Calculated properties

* Na4TlSe [Cmcm], wavelength: 633, thickness: 10: PBE, from the optical spectrum ωp,intra 2.74 eV
* LiMgGa2 [I4/mmm], wavelength: 207, thickness: 10: r2SCAN, from the optical spectrum ωp,intra 8.89 eV
* BaPdBi2 [P4/nmm]: r2SCAN+rVV10, from the optical spectrum ωp,intra 4.64 eV
* Rh5CdZnIn37 [P1]: r2SCAN, from the optical spectrum ωp,intra 2.49 eV